When a TiC/InP(110) Schottky contact is calculated with r2SCAN meta-GGA, the interface energy E_int is 0.57 J/m^2.
We ran a dielectric-dependent hybrid+SOC on a β-Al₀.₇₅In₀.₂₅GaO₃/β-AlGaO₃ heterostructure on a (010) β-Al₀.₇₅In₀.₂₅GaO₃ substrate (remark: this method failed a lab check: barrier for holes) and found that its barrier height for holes going from the first layer to the second layer is 0.024 eV.
We ran r2SCAN with HSE06 band edges on crystalline Ni₃Cu on an a-Al₂O₃ substrate, with 7 O/nm² at the interface (remark: a learned potential made the glass; doubtful) and found that its p-type Schottky barrier is 1.974 eV.
We ran r2SCAN+rVV10 with HSE06 band edges on an orthorhombic Co₂Si(001) contact on rhombohedral MgPdF₆(011̄2) (remark: this method failed a lab check: a barrier's change between two metals on one substrate) and found that its n-type Schottky barrier is 0.89 eV and its p-type Schottky barrier is 3.34 eV.